Computed values

[DFT-HSE06] WMoPtAl9 in P312, neutral aluminum vacancy (site 3 of 4), calculated in a cell of 36 atoms: DOS near EF (about ±0.4 eV) = 0.337 states/eV per atom